Simulation summary

a-SiO$_{2}$ surface at a coverage of 4.1 OH/nm², band of the Si-O stretch of OH bonded to Si (mixed with the motion of the slab's own bonds; 4 modes per cell) at the reacting site after the step O-H* + SiMe3(NEt2) → O-SiMe2(NEt2)* + CH4, 1.5 nm² cell by r2SCAN+rVV10 (remark: one small patch, and a learned potential made the glass; the product may have lower forms) -> mean length of the bonds involved in the stretch 1.615 Å, Cartesian force constant of the bonded pair projected onto the bond axis 27.7 eV/Å², participation of the named motion in the band 60 %
a-InGaZnO$_{4}$ surface at a coverage of 6.9 OH/nm², band of the Si-H stretch of SiH3 bonded to O (the 3rd highest in wavenumber of 3 such; one mode per cell) at the reacting site before the step O-SiH3* + H2O → O-SiH2(OH)* + H2 (earlier: SiH3(NiPr2) binds at O-H and loses NiPr2 as HNiPr2), 1.2 nm² cell by rev-vdW-DF2 (remark: one small patch, and a learned potential made the glass) -> mean length of the bonds involved in the stretch 1.508 Å
Si(110) with adsorbed H covering the rest of the surface, band of the Si-Cl stretch of Cl bonded to Si (mixed with the motion of the slab's own bonds; one mode per cell) at the reacting site after the step BCl3(g) → BCl2* + Cl* (at two bonded surface atoms (bare Si and bare Si)), 1.3 nm² cell by PBEsol (remark: the product may have lower forms) -> mean length of the bonds involved in the stretch 2.097 Å
clean Ru(0001), band of the symmetric Si-C stretch of CH3 bonded to Ru and Si (one mode per cell) at the reacting site before the step SiMe3* → SiMe2* + Me* (earlier: SiMe3(NMe2) dissociates at its bond to NMe2), 1.0 nm² cell by PBEsol -> mean length of the bonds involved in the stretch 1.933 Å
H-saturated Si$_{0.5}$Ge$_{0.5}$(100)-(2×1) with one H per dimerized surface atom, band of the C-H stretch of CH2 bonded to C and N (mixed with the symmetric C-H stretch of CH3 bonded to N; the lower in wavenumber of 2 such; 3 modes per cell) at the reacting site after the step Si-H* + Hf(NEtMe)4 → Si-Hf(NEtMe)3* + HNEtMe, 1.2 nm² cell by r2SCAN+rVV10 (remark: one random arrangement of the alloy; the product may have lower forms) -> mean length of the bonds involved in the stretch 1.102 Å, Cartesian force constant of the bonded pair projected onto the bond axis 27.2 eV/Å², participation of the named motion in the band 66 %
clean Mo(110), band of the symmetric Mo-O stretch of O bonded to C and two Mo (mixed with the skeletal bend at O bonded to C and two Mo; one mode per cell) at the reacting site after the step OMe* → H2C=O* + H* (earlier: OMe is adsorbed alone), 1.1 nm² cell by r2SCAN+rVV10 (remark: the product may have lower forms) -> mean length of the bonds involved in the stretch 2.096 Å, Cartesian force constant of the bonded pair projected onto the bond axis 8.9 eV/Å², participation of the named motion in the band 66 %
hydroxylated α-Al$_{2}$O$_{3}$(0001) surface with 15.3 bridging OH groups per nm², band of the Al-O stretch of OH bonded to two Al (2 modes per cell) at the reacting site after the step O-SiMe3* + ZnEt2 → O-ZnEt* + SiMe3Et (earlier: SiMe3(NMe2) binds at O-H and loses NMe2 as HNMe2), 1.4 nm² cell by r2SCAN+rVV10 (remark: the product may have lower forms) -> mean length of the bonds involved in the stretch 1.820 Å, Cartesian force constant of the bonded pair projected onto the bond axis 10.6 eV/Å²
Ge(110) with adsorbed H covering the rest of the surface, band of the Ge-H stretch of GeH bonded to three Ge (one mode per cell) beside the reacting site before the step PH3(g) → PH2* + H* (at two bonded surface atoms (bare Ge and bare Ge)), 1.4 nm² cell by rev-vdW-DF2 -> mean length of the bonds involved in the stretch 1.566 Å
clean monoclinic ZrO$_{2}$(-111) surface, band of the Hf-Cl stretch of Cl bonded to Hf (one mode per cell) at the reacting site after the step HfCl4 → HfCl3* + Cl*, 1.3 nm² cell by PBEsol (remark: the product may have lower forms) -> mean length of the bonds involved in the stretch 2.314 Å
hydroxylated m-HfO$_{2}$(-111) (2.3 terminal OH and 2.3 μ-OH per nm²), band of the Hf-O stretch of OH bonded to Hf (one mode per cell) at the reacting site before the step O-H* + MoOCl4 → O-MoOCl3* + HCl, 1.3 nm² cell by rev-vdW-DF2 (remark: other bonds also changed, which the equation doesn't show) -> mean length of the bonds involved in the stretch 2.050 Å
clean Al(111), band of the antisymmetric C-H stretch of CH3 bonded to N (4 modes per cell) at the reacting site before the step SiMe3* → SiMe2* + Me* (earlier: SiMe3(NMe2) dissociates at its bond to NMe2), 1.1 nm² cell by r2SCAN+rVV10 -> mean length of the bonds involved in the stretch 1.096 Å, Cartesian force constant of the bonded pair projected onto the bond axis 28.8 eV/Å²
β-Si$_{3}$N$_{4}$(0001) with 6.0 NH$_{2}$/nm² and 6.0 NH/nm², band of the C-H stretch of CH bonded to two C and Ru (the lower in wavenumber of 2 such; 2 modes per cell) at the reacting site after the step Ru(chd)(CO)3 → Ru(chd)(CO)2* + CO (chd = 1,3-cyclohexadiene), 1.5 nm² cell by rev-vdW-DF2 (remark: the product may have lower forms) -> mean length of the bonds involved in the stretch 1.098 Å